DFT results

| Compound | Space group | Case | experiment | Functional | Result |
|---|---|---|---|---|---|
| GaAlPSb | Cm, no. 8 | (010) face, 10.2 Å thick layer | - | HSE | ionization potential (IP) 5.18 eV |
| stannite Cu2ZnGeS4 | I-42m | Nb substituting for Zn, 1 in 5 | undoped Cu2ZnGeS4 (stannite, I-42m): band gap = 2.25 eV (300 K, direct) | HSE | computed widest band gap in the vicinity of the Fermi level 1.027 eV; computed energy gap between occupied and unoccupied states 0.000 eV |